Calculated properties

| compound | symmetry | theory | calculated band gap E$_g$ [eV] |
|---|---|---|---|
| HfTi$_2$In$_3$ | P-3m1 | PBEsol+DMFT | 0.0 |